Simulation summary

Q: What does r2SCAN+rVV10//rev-vdW-DF2 give for the reaction between surface-bound AlF and H that leaves Al and HF adsorbed on a Ni2Al3(10-11) surface terminated by aluminum (remark: the same calculation in rev-vdW-DF2 missed its lab check; a lower path, on which other bonds change too, may exist)?
A: The E_act vs. separately adsorbed reactants is 2.84 eV.

Q: What does ωB97X-D3(BJ) give for gaseous SiF2(OH)2?
A: The dipole moment is 2.41 D.

Q: What does LAK on r2SCAN geometries give for a Ga atom (with a share of the trapped electrons; neighbours O at 1.86, 1.90 and 1.92 Å; nearest metal In at 2.66 Å; 1.82 Å from the defect) at an O vacancy (charge 0; the missing O was bonded to 2 In and 1 Ga; nearest metals In at 1.4 Å, Ga at 1.8 Å, In at 2.9 Å, In at 3.3 Å and Zn at 3.5 Å) in a-In–Ga–Zn–O with cation ratio In:Ga:Zn = 3:1:1 (remark: such values missed their lab check; a learned potential made the glass; includes a lasting rearrangement of the glass; the sign means little, as η is near 1)?
A: The ⁷¹Ga quadrupole coupling constant (C_Q) is -9.3 MHz and the quadrupolar asymmetry parameter ηQ is 0.97.

Task: estimate the r2SCAN+rVV10 result for a single Hf adatom at an A step (with a square microfacet) of Ti(0001) (remark: this method missed its lab check on barriers).
Answer: diffusion barrier for hopping along the lower step edge 0.648 eV, downhill hopping barrier across the step, from the upper edge 1.446 eV and step-descent barrier by exchange, from the upper step edge 0.475 eV

Task: estimate the harmonic transition-state theory on rev-vdW-DF2 result for SiBr3I(ads) → SiBr2I(ads) + Br(ads) on HfSi(210) (Si termination, b < c < a setting) (remark: this method missed its lab check on barriers; an adsorbate has partly split; a pose with a barely broken bond is lower; a lower path, on which other bonds change too, may exist; the barrier may be too low, as DFT didn't follow the whole path; it probably has a faster way to split).
Answer: 200 °C forward rate constant, log10(k/s⁻¹) 9.6, 300 °C forward rate constant, log10(k/s⁻¹) 10.0 and 400 °C forward rate constant, log10(k/s⁻¹) 10.2

Q: What does harmonic transition-state theory on optB88-vdW//rev-vdW-DF2 give for the reaction Mo(CH2CHCH2)Cp(CO)2* → Mo(CH2CCH2)Cp(CO)2* + H* on Mo(321) precovered with 10.8 O per nm² (1.67 nm² cell) (remark: the same calculation in rev-vdW-DF2 missed its lab check on clean surfaces' barriers; may be too fast, as any rise to the separated fragments isn't counted)?
A: The log10 of the probability of reaction per impinging gas molecule at 300 °C, provided the layer does not block it is -7.4.

Task: estimate the HSE06 on r2SCAN geometries result for an O atom (bonded to 1 In, 1 Ga and 1 Zn at 1.84 to 2.12 Å) (the higher in coupling of 2 such) in a-In–Ga–Zn–O with cation ratio In:Ga:Zn = 1:3:6 (defect-free, quenched sample 5) (remark: such values missed their lab check; a learned potential made the glass).
Answer: ¹⁷O quadrupolar coupling constant C_Q 5.37 MHz

Task: estimate the harmonic transition-state theory on RPBE//rev-vdW-DF2 result for the elementary step HCOOH* + F* → HCOO* + HF* on Ir(100) (remark: a lower minimum lies just before the saddle).
Answer: log₁₀(k1/s⁻¹), forward step, per site with θ = 1 for each adsorbed reactant, T = 200 °C 9.0, log₁₀(k1/s⁻¹), forward step, per site with θ = 1 for each adsorbed reactant, T = 300 °C 9.3 and log₁₀(k1/s⁻¹), forward step, per site with θ = 1 for each adsorbed reactant, T = 400 °C 9.5

Task: estimate the r2SCAN+rVV10 result for the reaction 1/2 N2(g) → N(surface) on clean p(2×2)-reconstructed Ge(100) surface with asymmetric (buckled) dimers after uptake of 6.3 N atoms/nm² (1.28 nm² cell) (remark: this method missed its lab check on metals; a rebuilt layer, which a real surface needn't reach).
Answer: ΔEr averaged over the coverage interval starting at 3.1 nm⁻² and ending at this coverage 0.10 eV

Q: What does HSE06 give for a Si vacancy near the SiO2/4H-SiC(1-100) interface (1.1 Å into the 4H-SiC from interface 2, at a site bonded to 3 C + 1 O) (remark: one site in one model; the defect moves or rebonds away from this site; this method missed its lab check)?
A: The E(+1/0) − EV, with EV of amorphous SiO2 is 4.30 eV and the (+1/0) charge transition level below the CBM of amorphous SiO2 is 3.17 eV.

Q: What does r2SCAN-D4//rev-vdW-DF2 give for crystalline OsOF5 (molecular crystal, space group Pna21, 4 formula units per primitive cell) (remark: the same calculation in rev-vdW-DF2 missed its lab check on differences between like compounds)?
A: The magnitude of the static lattice energy (vibrations neglected) is 53.0 kJ/mol, the Δ_subH at 298 K is 48.0 kJ/mol and the DFT-D4 dispersion term in the electronic sublimation energy is 23.5 kJ/mol.

Q: What does r2SCAN+rVV10 give for an N atom (in C7H11NZr; bonded to 2 C and Zr, and to Ga of the surface) of the adsorbed product of the step O-H* + O-Zr(C5H5)(NMe2)2* → (O)2Zr(C5H5)(NMe2)* + HNMe2 (earlier: ZrCp(NMe2)3 binds at O-H and loses NMe2 as HNMe2) on amorphous InGaZnO4 with 6.9 OH per nm² (coverage 0.86 per nm²) (remark: one small patch, and a learned potential made the glass; the surface is metastable, as it has a lower form; the product may have lower forms)?
A: The minimum bond distance r_min(N–C) is 1.47 Å, the max. N-C bond distance is 1.48 Å, the bond length d(N-Zr) is 2.42 Å, the nitrogen–gallium bond distance to the surface is 1.92 Å and the height relative to the topmost heavy atom of the surface before adsorption is 0.3 Å.

Task: estimate the r2SCAN result for a Li–Pt defect pair (Li_i–Pt_Si) in diamond cubic silicon (net spin 1 μB at charge 0 and 2 μB at charge -1) (remark: the spin is unsure).
Answer: mass-weighted displacement ΔQ between charge states 0 and -1 1.43 amu^½ Å and maximum atomic displacement between charge states 0 and -1 0.09 Å

Task: estimate the HSE06 result for a Cr-on-Zr substitution in ZrSiO4 (zirconium silicate) [No. 141] (remark: less sure for a partly filled d or f shell; the host's gap may be too narrow; this method missed its lab check).
Answer: (1+/0) charge transition level above the VBM 0.58 eV, (1+/0) charge transition level below the CBM 5.87 eV, (0/1−) charge transition level above the VBM 1.30 eV, (0/1−) charge transition level below the CBM 5.16 eV, (1−/2−) charge transition level above the VBM 4.37 eV and (1−/2−) charge transition level below the CBM 2.09 eV

Task: estimate the harmonic transition-state theory on r2SCAN+rVV10//rev-vdW-DF2 result for N2H4* dissociation to NH2NH* + H* on CH2CHCH2/Ru(0001) with 2.9 CH2CHCH2 species/nm² (1.02 nm² cell) (remark: the same calculation in rev-vdW-DF2 missed its lab check on clean surfaces' barriers).
Answer: 200 °C forward rate constant, log10(k/s⁻¹) 7.3, 300 °C forward rate constant, log10(k/s⁻¹) 8.4, 400 °C forward rate constant, log10(k/s⁻¹) 9.2 and log10 kb (s⁻¹ per site, unit coverages) at 300 °C -0.8

Q: What does LAK on r2SCAN geometries give for bulk ZnSe (F-43m) in which N substitutes for 6.25% of the Se (N_N = 1.4×10²¹ cm⁻³) (periodic array of neutral dopants, at the undoped r2SCAN lattice, no spin-orbit coupling) (remark: not checked against measurements)?
A: The free-hole-to-acceptor ratio p/NA is 1.

Task: estimate the B3LYP-D4/C-PCM result for the first transition state in the aqueous cleavage of the Ta-O bond of TaO(OH)2-OTaO(OH)2 (a cluster model of Ta2O5) by HO2⁻ (keeping its O-O bond) (3 further explicit waters, etchant at 1 mol/L, a path on which the metal first binds the new group; at this point: Ta-O forms).
Answer: unsigned wavenumber of the imaginary mode 42 1/cm

Task: estimate the r2SCAN-D4//rev-vdW-DF2 result for solid Y(C15H26NSi)(C4H14NSi2)2 (C15H26NSi has SMILES Cc1c(C)c(C)[c-]([Si](C)(C)N2CCCC2)c1C, C4H14NSi2 has SMILES C[SiH](C)[N-][SiH](C)C) (molecular crystal, space group P21/c, 4 formula units per primitive cell) (remark: the same calculation in rev-vdW-DF2 missed its lab check on differences between like compounds).
Answer: magnitude of the static lattice energy (vibrations neglected) 146.6 kJ/mol, latent heat of sublimation at 298 K, estimated by subtracting 2RT from the static energy 141.6 kJ/mol and DFT-D4 dispersion term in the electronic sublimation energy 106.0 kJ/mol

Task: estimate the r2SCAN result for tetragonal (P42/nmc) HfO2 with La on 6.25% of the cation sites and P on 6.25% of the cation sites (stress-free, one quasi-random Hf28La2P2O64 cell) (remark: not checked against measurements; the tetragonal cell is distorted, and is tetragonal only on average).
Answer: minimum pseudocubic lattice parameter 5.099 Å, second-longest pseudocubic lattice parameter 5.122 Å and longest pseudocubic lattice constant 5.216 Å

Q: What does HISS give for interstitial oxygen near the interface between amorphous SiO2 and the underlying amorphous InGaZnO4 (1.8 Å into the amorphous SiO2 from interface 1, bonded to 2 Si at charge +2, bonded to 2 Si at charge -2) (remark: one site in one model; includes a wider rearrangement of the stack; the defect moves or rebonds away from this site; not converged with the cell's size; an unsure charge correction; its depth differs with its charge; the same calculation in HSE06 missed its lab check)?
A: The U_eff (q = +1) is -0.60 eV.

Q: What does r2SCAN ΔSCF on r2SCAN+rVV10 geometries give for a surface W atom (bonded to 2 O and 10 W, and to C of the adsorbate; 1.2 Å below the adsorbate-free surface's top heavy atom) beside reacted Mo(CO)6 (split into C5MoO5 (on O) and CO (on W)) on W(110)-(2×1)-O (θ = 1/2, 3-fold hollow sites) (coverage 0.88 per nm²) (remark: its lab check passed, but had no case like this; other products may be lower)?
A: The W 4f7/2 BE (vs. EF, one-point calibration to experiment) is 31.70 eV, the W 4f7/2 core-level shift with respect to the substrate line is 0.31 eV, the initial-state contribution to the W 4f7/2 core-level shift relative to the substrate peak is 0.42 eV and the core-hole screening contribution to the W 4f7/2 BE shift relative to the substrate signal is -0.11 eV.

Task: estimate the rev-vdW-DF2 result for the SiH2I2* → SiH2I* + I* reaction on CO-precovered (6.2 CO/nm²) RuSi(110) of CsCl type with Ru/Si termination (0.97 nm² cell) (remark: this method missed its lab check on clean surfaces' barriers; the saddle has no imaginary mode on a rigid slab).
Answer: reverse reaction barrier with respect to separately adsorbed products 2.23 eV and apparent activation energy relative to the gas-phase reactant 0.17 eV

Task: estimate the r2SCAN+rVV10 result for the band of the symmetric N-C stretch of CH3 bonded to N (2 modes per cell) at the reacting site after the step O-H* + HfCp(NMe2)3 → O-Hf(C5H5)(NMe2)2* + HNMe2 on low-cristobalite SiO2(101) (single-silanol coverage: 4.9 nm⁻²) (1.6 nm² cell) (remark: such values missed their lab check in r2SCAN+rVV10; the product may have lower forms).
Answer: harmonic band position averaged over modes with intensities as weights 947 1/cm and harmonic frequency with H replaced by D 834 1/cm

Q: What does r2SCAN+rVV10 give for a surface O atom (bonded to H and 3 Hf; 3.5 Å below the adsorbate-free surface's top heavy atom) beside reacted HCOOH (split into CHO2 (on Hf) and H (on O)) on non-crystalline HfO2 carrying 6.7 fluorine atoms per nm² of surface (coverage 0.84 per nm²) (remark: one small patch, and a learned potential made the glass; the surface is metastable, as it has a lower form; other products may be lower)?
A: The bond length d(O-H) is 0.97 Å, the minimum bond distance r_min(O–Hf) is 2.21 Å and the max. O-Hf bond distance is 2.33 Å.

Q: What does LDA give for titanium-doped HfO2, monoclinic P21/c polymorph, 12.5% cation-site doping (clamped to the polar phase's (111) plane at 0% biaxial strain, in its own lowest orientation, one quasi-random Hf28Ti4O64 cell) (remark: not checked against measurements; the monoclinic phase is strongly distorted)?
A: The total energy difference with respect to the Pca2_1 ferroelectric film is 38.1 meV per formula unit.

Q: What does r2SCAN give for a Sc–P defect pair (Sc_Si–P_C) in 4H-silicon carbide (on the quasi-cubic site of C and the quasi-cubic site of Si, net spin 1 μB at charge +1 and 0 μB at charge 0) (remark: this method missed its lab check)?
A: The (1+/0) charge transition level above the VBM is 0.06 eV and the (1+/0) charge transition level below the CBM is 2.54 eV.

Task: estimate the r2SCAN + T-matrix and Boltzmann transport result for interstitial C in monoclinic gallium oxide (charge +4, no free-carrier scattering, 1e20 defects/cm³) (remark: this method missed its lab check on dopants that give free carriers; the defect's scattering is probably a little low).
Answer: avg. phonon-defect relaxation rate 1/τ_def (f = 1.5 THz) 110 ns⁻¹, avg. phonon-defect relaxation rate 1/τ_def (f = 2 THz) 110 ns⁻¹, avg. phonon-defect relaxation rate 1/τ_def (f = 3 THz) 260 ns⁻¹, avg. phonon-defect relaxation rate 1/τ_def (f = 4 THz) 200 ns⁻¹ and avg. phonon-defect relaxation rate 1/τ_def (f = 6 THz) 210 ns⁻¹

Q: What does r2SCAN+rVV10 give for decohesion between adjacent (0001) planes in Bi2Se3 (bismuth selenide) [No. 166] (tetradymite structure, cut between atomic planes 2.80 Å apart, with Se outermost on both sides) (remark: not checked against measurements)?
A: The Griffith work of fracture after relaxation in a 1×1 in-plane cell (both fracture surfaces together) is 0.291 J m⁻², the ideal work of separation W_sep to create two unrelaxed surfaces is 0.291 J m⁻², the ideal cleavage strength (rigid separation) is 1.27 GPa and the opening displacement at peak traction is 0.8 Å.

Q: What does r2SCAN give for an O atom (bonded to 3 In and 1 Ga at 1.97 to 2.49 Å) in a-In–Ga–Zn–O with cation ratio In:Ga:Zn = 2:3:1 (defect-free, quenched sample 7) (remark: such values missed their lab check; a learned potential made the glass)?
A: The ¹⁷O quadrupolar coupling constant C_Q is -2.08 MHz and the quadrupolar asymmetry parameter ηQ is 0.31.

Q: What does HSE06 + one-dimensional multiphonon theory give for a H–N defect pair (H_i–N_O) in wurtzite zinc oxide (net spin 1 μB at charge +1 and 0 μB at charge 0, in a metastable form at charge +1) (remark: from an extrapolated curve; such values missed their lab check badly, and real capture can be far faster)?
A: The direct nonradiative multiphonon hole capture cross section at room temperature, initial charge state 0 is 1.7e-15 cm², the direct nonradiative multiphonon hole capture cross section at T = 150 K, initial charge state 0 is 4.7e-16 cm², the direct nonradiative multiphonon hole capture cross section at T = 450 K, initial charge state 0 is 3e-15 cm², the hole capture coefficient Cp at room temperature by direct multiphonon capture, initial charge state 0 is 1.5e-08 cm³/s and the thermal activation energy of σp near 300 K, hole capture by the defect in charge state 0 is 0.04 eV.

Q: What does HSE06 give for a vacancy–Zn defect pair (V_N–Zn_Al) in 2H-aluminum nitride (charge -1, spin 1/2, about Cs symmetry, nucleus: Al with 4 N at 1.87 to 1.90 Å, 5.9 Å from the atom with the most spin, mean of 2 alike) (remark: the isotropic part lacks core polarization)?
A: The aluminum-27 A-tensor principal value closest to zero is 11.6 MHz, the principal ²⁷Al hyperfine coupling of second-largest magnitude is 11.8 MHz and the aluminum-27 A-tensor principal value with the largest magnitude is 15.2 MHz.

Q: What does PBEsol on HSE06 geometries give for a vacancy–Hf defect pair (V_La–Hf_La) in hexagonal lanthanum oxide (charge +1, spin 1/2, about C1 symmetry, nucleus: La with 7 O at 2.27 to 2.82 Å, 2.63 Å from the atom with the most spin) (remark: a lower, rearranged state exists)?
A: The integrated spin magnetization in the atom's Voronoi volume is -0.005 electrons.